Computed values

| crystal | space group | case | theory | remark | result |
|---|---|---|---|---|---|
| cubic boron monoarsenide | F4̄3m | As(B)–As(B), defect charge of 0 | r2SCAN meta-GGA | such values missed their lab check, which had only other elements; one k-point can split like atoms by about 0.3 eV | initial-state contribution to the B 1s XPS binding-energy shift from the pristine crystal, averaged over 2 atoms 3.0 Å from the defect centre 0.12 eV; initial-state contribution to the B 1s XPS binding-energy shift from the pristine crystal, averaged over 2 atoms 3.2 Å from the defect centre -0.12 eV; B 1s EB(defective) − EB(pristine) in the initial-state picture for an atom 3.8 Å from the defect centre 0.16 eV; initial-state contribution to the B 1s XPS binding-energy shift from the pristine crystal, averaged over 2 atoms 3.9 Å from the defect centre 0.11 eV |
| BN | F-43m | Mg on B's site next to interstitial H, charge 0 | r2SCAN meta-GGA | such values missed their lab check, which had only other elements | initial-state contribution to the B 1s XPS binding-energy shift from the pristine crystal, averaged over 3 atoms 1.7 Å from the defect centre 0.67 eV; B 1s EB(defective) − EB(pristine) in the initial-state picture for an atom 3.0 Å from the defect centre -0.17 eV; initial-state contribution to the B 1s XPS binding-energy shift from the pristine crystal, averaged over 3 atoms 3.1 Å from the defect centre 0.40 eV |